DFT results

Task: estimate the optB88-vdW result for BaMgF₄ (Cmc2₁, orthorhombic).
Answer: B0 60 GPa
In the lab, BaMgF4 (Cmc21) shows a bulk modulus of 60.65 GPa (orthorhombic, 293 K, adiabatic, Hill average of single-crystal constants, ultrasonic pulse).